Simulation summary

Compound, Symmetry, Method, Remark, Enthalpy of formation [eV/atom]
CoNi2IrAl4, Pmmm, SOGGA, -, -0.71
MoPt3, P4/mmm, r²SCAN, -, -0.28
La2ZnGe, Fm-3m, HSE, -, -0.60
MgPt2Al, I4/mmm, r²SCAN, -, -0.99
Sc4S3, R-3m, SCAN, doubtful: it includes the strain energy of another functional's geometry, -1.82
CsRbHgGeSe4, I222, LDA, -, -0.71
AuAg2Sn2Sb, R-3m, LDA, doubtful: it includes the strain energy of another functional's geometry, 0.23
NaAg3TiSe4, P-43m, GGA-PBEsol, -, -0.62